Calculated properties

## ZnMgTe2 in R3m
PET-MAD-S 1.6 (machine-learned potential) results
remark: without LO-TO splitting
highest phonon wavenumber at q = 0 (without LO–TO splitting): 272 cm^-1

## AlGaSc2O6 in P-6m2, +0.75% biaxial strain parallel to (10-10)
MACE-MPA-0 (machine-learned potential) results
volume: 11.1 Å3/atom

## 10H-ZnS, +0.5% biaxial strain parallel to (0001)
HSE06@PBE results
calculated E_g: 3.36 eV
expt.: unstrained ZnS (zincblende, F-43m): band gap = 3.54 eV (300 K, direct)

## Zn13Fe4Si4 in F-43m
GGA-PBE results
max. atomic spin moment m_s: 0.000 Bohr magnetons

## Al2PSb in R3m, +1% biaxial strain parallel to (0001)
MACE-MPA-0 (machine-learned potential) results
remark: without LO-TO splitting
highest phonon wavenumber at q = 0 (without LO–TO splitting): 402 cm^-1

## Fe3Ni5 in Pmm2
PW91 results
net magnetic moment μ: 1.37 Bohr magnetons per atom

## CdHg5Te6 in P31m
Stillinger-Weber (force field) results
isotropic shear modulus μ (Hill approximation): 15.28 GPa
isotropic Young's modulus in the Voigt–Reuss–Hill (VRH) scheme: 40.91 GPa
C11: 63.89 GPa
C12: 33.15 GPa
C13: 30.03 GPa
C33: 67.02 GPa

## In3Ni4Si3 in Pm
SevenNet-0 (machine-learned potential) results
remark: doubtful: it relaxed to a cell whose proportions differ from the given one's by over 8%; without LO-TO splitting
highest phonon wavenumber at q = 0 (without LO–TO splitting): 399 cm^-1

## BiSbI6, 2D slab, isotropic in-plane strain of +1.6%
r2SCAN meta-GGA results
frequency of the lowest Γ-point optical mode (negative values denote imaginary frequencies): 28.30 cm^-1

## GaAgSeTe in Cc, -1.2% biaxial strain parallel to (001)
GGA-PBEsol results
remark: doubtful: the gap is so narrow that the bands may be inverted
electron band mass: 0.04 m_0

## Na2BaMn6O14 in C2
r2SCAN meta-GGA results
net magnetic moment μ: 0.78 Bohr magnetons per atom

## Al2BiLaO6 in P42/mcm
PET-OMat-S+D3(BJ) (machine-learned potential) results
volume: 10.8 Å3/atom